With r²SCAN, we obtain for As_Ga at the As core of the perfect 60° dislocation in cubic gallium arsenide (GaAs) in F-43m (Burgers vector 1/2⟨110⟩, line along ⟨110⟩, glide plane (111), core structure: glide set, with a 5/7 ring and a single period, one defect per 16.0 Å of line) (remark: this method missed its lab check in Si) a binding energy to the dislocation (positive = attractive) for a mid-gap Fermi level, charge state 0 at the core and +1 in the bulk of 0.90 eV, a binding energy to the dislocation in charge state +2 (positive = attractive) of 0.90 eV, a binding energy to the dislocation in charge state +1 (positive = attractive) of 0.74 eV and a binding energy to the dislocation in charge state 0 (positive = attractive) of 1.03 eV.
With r²SCAN, we obtain for substitutional Nb on the Si site at a perfect screw dislocation in cubic silicon carbide (SiC) in F-43m (Burgers vector 1/2⟨110⟩, line along ⟨110⟩, core structure: glide set, reconstructed with a double period, one defect per 12.3 Å of line) (remark: this method missed its lab check in Si) a defect–dislocation interaction energy, attraction counted as positive, Fermi energy 0.28 eV above the valence band edge of 1.25 eV and a defect–dislocation interaction energy, attraction counted as positive, Fermi energy 1.72 eV above the valence band edge of 1.67 eV.
Calculations on substitutional Au on the Si site at the core of a vacancy-type Frank partial in cubic silicon (Si) in Fd-3m (Burgers vector 1/3⟨111⟩, line along ⟨110⟩, fault plane (111), core structure: 5/7 ring, with every atom fourfold, one defect per 15.4 Å of line) with dielectric-dependent r2SCAN hybrid on r2SCAN geometries (remark: the same calculation in r2SCAN missed its lab check) yield a binding energy to the dislocation (positive = attractive) for a mid-gap Fermi level, charge state -1 at the core and 0 in the bulk of 2.26 eV.